Computed values

Within r2SCAN, orthorhombic CaPbHf2O6 (space group Amm2, #38) (under an applied pressure of 2.5 GPa) is found to have a lattice parameter along the a axis of 4.086 Å, a b of 8.027 Å, a lattice constant c of 8.103 Å, a density of 8.749 g cm⁻³, a mean nearest-neighbour distance of 2.124 Å and a shortest Hf nearest-neighbour distance of 2.008 Å. tetragonal TaNbRu2 (space group P4/mmm, #123) (under biaxial strain of -1.2% in the (001) plane) was studied in PBE, where its lattice parameter along the a axis equals 3.028 Å, its lattice constant c equals 6.956 Å, its density equals 12.39 g cm⁻³, its mean nearest-neighbour distance equals 2.720 Å, its shortest Nb nearest-neighbour distance equals 2.841 Å and its longest Nb bond length in the first coordination shell equals 3.028 Å.